Simulation summary

DFT-HSE06 gives Zn on Ti's site in anatase TiO2 (I41/amd) (net spin 1 μB at charge +1 and 0 μB at charge 0) (remark: the same atoms are lower as another defect; from an extrapolated curve; such values missed their lab check) a relaxation energy (charge +1, from the geometry of charge 0) of 1.28 eV and a Huang Rhys factor (charge +1, from the geometry of charge 0) of 30.